Simulation summary

When an F atom (in F5W; bonded to W, and to Hf of the surface; F-W 1.98 Å, F-surface Hf 2.17 Å) of the adsorbed product of the step WF6 → WF5* + F* on clean (-111) face of HfO2 in the monoclinic phase (coverage 0.76 × 10¹⁴ cm⁻²) is calculated with HSE06 ΔSCF on r²SCAN+rVV10 geometries (remark: not checked against measurements; the product may have lower forms), the F 1s XPS chemical shift referenced to the F atom bonded to W in the free WF6 molecule is -2.37 eV.
When a defect pair of F incorporated on the O sublattice and Y incorporated on the Al sublattice in sapphire (Al2O3) (charge -1, atom: F with 1 Al at 1.72 Å and 1 Y at 2.14 Å, part of the defect) is calculated with r²SCAN ΔSCF (remark: such values missed their lab check, which had only other elements), the F 1s core-level binding energy shift relative to substitutional F on the O site in charge state +1 is -3.68 eV, the F 1s BE shift due to initial-state effects, relative to the F-on-O defect at q = +1 is -3.58 eV and the final-state contribution to the F 1s core-level shift relative to F on the O site in charge state +1 is -0.10 eV.
When Sr on Zr's site next to interstitial F in monoclinic ZrO2 (space group P21/c) (charge -3, atom: F with 3 Zr at 2.23 to 2.80 Å, 8 O at 2.39 to 2.85 Å and 1 Sr at 2.49 Å, part of the defect) is calculated with r²SCAN ΔSCF (remark: such values missed their lab check, which had only other elements), the F 1s core-level binding energy shift relative to substitutional F on the O site in charge state +1 is -2.17 eV, the F 1s BE shift due to initial-state effects, relative to the F-on-O defect at q = +1 is -2.05 eV and the final-state contribution to the F 1s core-level shift relative to F on the O site in charge state +1 is -0.12 eV.